DFT results

Task: estimate the r2SCANh result for Pb₂STe in Cmmm, #65 (remark: doubtful: it includes the strain energy of another functional's geometry).
Answer: relative energy vs. I41/amd ordering -23.43 meV/atom

Q: What does r2SCAN give for Cd₂SSe in Pmmn, #59?
A: The relative energy vs. I41/amd ordering is -1.490 meV/atom.